Simulation summary

[rev-vdW-DF2] dissociation of adsorbed cyclo[C(CH2CH2)CH(O)CHCHCHCH] into cyclo[C(CHCH2)CH(O)CHCHCHCH]* and H* on Ru(10-15): d_TS(C-H), breaking bond = 1.49 Å, ν_imag of the transition state (magnitude, slab frozen) = 866 cm-1, Bader charge on the adsorbate in the transition state (net) = -1.14 e, change in forward activation energy on including zero-point energy = -0.19 eV